| Compound | System | Functional | Remark | Result |
|---|---|---|---|---|
| interfacial tin impurity on germanium lattice sites, NiGe(001) on Ge(001) | at a coverage of 1.03 × 10¹⁴ atoms cm⁻² | r2SCAN | the Fermi level reaches a band edge; an idealized interface; this method failed its lab check | shift of the electron barrier (doped less clean) 0.00 eV |
| TbMg(110) [Pm-3m] on an YF₃(010) [Pnma] substrate | - | r2SCAN+rVV10 | this method failed a lab check: work of separation | work of separation 0.74 J/m² |
| largely disordered Ba3Zr on amorphous Al2O3 | - | r2SCAN | a learned potential made the glass | work function of the parted electrode 2.375 eV; unrelaxed work of separation 2.611 J/m² |
| HfSi₂(010) [Cmcm] on a Ni₃Sn₄(100) [C2/m] substrate | - | r2SCAN+rVV10 | - | work of separation 2.96 J/m²; shortest distance across 2.18 Å; contact potential 0.00 eV |